With DFT (PBEsol), we obtain for a Bi<sub>Sn</sub> center in Ca<sub>3</sub>PtGa<sub>3</sub>Sn<sub>2</sub> intermetallic in P31m, #157 (1 of 6 replaced) an average DOS within approximately ±0.4 eV of the Fermi level of 0.313 states/eV per atom. With M05-2X, we obtain for CdIn2SnP4 in I-42m a computed band gap of 3.2 eV.